We ran r²SCAN+rVV10 on C16H12CdCl2N4O2 (C2/c) and found that its ΔEf is -0.26 eV/atom. When Cs3K3MnBr8 (R-3m) is calculated with r²SCAN+U+rVV10, the valence band effective density of states Nv at 300 K is 9.9e+20 cm^-3, the valence-band separation Ev1 − Ev2 within the VBM spin channel is 0.00 eV and the energy spacing ΔE between the α- and β-spin valence-band tops is 0.55 eV. We ran r2SCAN on MgZrZnAl (Pmmm, No. 47) and found that its electric field gradient (EFG) Vzz at aluminum nuclei is 2.94 ×10²¹ V/m², its EFG asymmetry parameter η at the Al site is 0.42, its absolute value of the nuclear quadrupole coupling constant of aluminum is 10.4 MHz and its highest ν_NQR(Al) is 3.03 MHz. When Ba5Sn2 (Ibam, No. 72) is calculated with r2SCAN, the volume is 44.4 Å³ per atom. When NiRh2Pt6 (C2/m, No. 12) is calculated with r2SCAN, the electric field gradient (EFG) Vzz at nickel nuclei is -3.91 ×10²¹ V/m², the EFG asymmetry parameter η at the Ni site is 0.98, the absolute value of the nuclear quadrupole coupling constant of nickel is 15.3 MHz, the highest ν_NQR(Ni) is 8.80 MHz, the electric field gradient (EFG) Vzz at rhodium nuclei is -1.09 ×10²¹ V/m² and the EFG asymmetry parameter η at the Rh site is 0.15. When BiPaMoO6 (P-31c, No. 163) is calculated with r²SCAN shifted to the HSE06 gap, the calculated onset energy in excess of the band gap Eg is 0.03 eV, the optical absorption edge at 10 μm⁻¹ (direct transitions only) is 1.61 eV, the absorption coefficient at 589 nm from direct transitions is 0.00 per μm and the ideal solar conversion efficiency of a 0.5 micron thick PV cell without phonon-assisted absorption is 20.7 %. When LiMgAlH6 (P42nm, No. 102) is calculated with r2SCAN, the energy above the hull (EAH) is 9 meV/atom, the cohesive energy of the solid is 2.56 eV/atom and the volumetric mass density is 1.34 g/cm^3. When Sc8FeBi2 (Immm, No. 71) is calculated with r2SCAN, the number of electrons in occupied 6p states per Bi atom is 4.0 and the bismuth 6p band centre (filled states only, Fermi level at zero) is -3.67 eV. When La5Zr3N8 (R-3m, No. 166) is calculated with r2SCAN (remark: metallic, and in good metals electrons carry most of the heat), the Pugh's ductility index (B/G) is 1.71, the longitudinal elastic wave velocity (vl) is 6.51 km/s, the shear sound velocity is 3.73 km/s, the Debye-averaged speed of sound is 4.14 km/s, the Debye characteristic temperature is 494 K and the minimum lattice thermal conductivity is 1.2 W/m-K. When Ti8C3As2N3 (P-3m1, No. 164) is calculated with r2SCAN, the imaginary part of the interband dielectric function at 0.5 eV is 90, the imaginary part of the interband dielectric function at 0.75 eV is 58, the imaginary part of the interband dielectric function at 1 eV is 48, the imaginary part of the interband dielectric function at 1.25 eV is 40, the imaginary part of the interband dielectric function at 1.5 eV is 27 and the imaginary part of the interband dielectric function at 2 eV is 17. When Y4SiCSb (Cmcm) is calculated with r2SCAN, the CIE L* is 70, the color coordinate a* is -2, the b* value is 2 and the CIELAB chroma C* is 3. When ErIBr2 (C2/m) is calculated with r²SCAN+rVV10 (remark: 4f levels left out), the calculated Eg^dir is 3.86 eV, the calculated Eg (with SOC) is 3.39 eV and the calculated lowest direct bandgap including spin-orbit interaction is 3.74 eV.